Calculated properties

compound  symmetry  case  method  result  experiment
rubidium dibromoiodate  #12  -  r2SCAN+rVV10  volume 38 Å³ per atom  -
BaNiSn3  Pm-3m  -  r2SCAN+rVV10  volume 27 Å³ per atom  -
SnICl  #14  -  HSE06+D3  energy of formation -0.8 eV per atom  -
BaGe2F  P4/nmm  -  DFT (PBEsol)  energy of formation -1.7 eV per atom  -
LiCaSb2  #129  element: Sb  r2SCAN, with a core hole  mean Sb 3d5/2 binding energy with a core hole 526.72 eV; range of the Sb 3d5/2 binding energies over the sites 1.23 eV  -
antimony telluride iodide  #62  -  rev-vdW-DF2  density 5.88 g/cm³; energy above competing phases 11 meV/atom  density 5.96 g/cm³ (298 K, X-ray)
YZn3P3  #194  -  r2SCAN meta-GGA  calculated least direct gap 1.49 eV  -
NaAuTe  #51  -  r2SCAN meta-GGA  energy of formation -0.6 eV per atom  -
Mg2PdP  #225  -  r2SCAN meta-GGA  calculated band gap 0.0 eV  -
Zn19Si9O36(SO4)  #1  -  r2SCAN, on the structure from r2SCAN  electronic permittivity in r2SCAN 3.17  -
Y2GaSbO7  #74  -  r2SCAN meta-GGA  mean electron mass 0.40 electron masses  -
SmH3  I4/mmm  temperature: 600  scattering in proportion to the density of states in r2SCAN with spin-orbit coupling  Seebeck coefficient without doping at 600 K, with scattering in proportion to the density of states -106 μV/K  -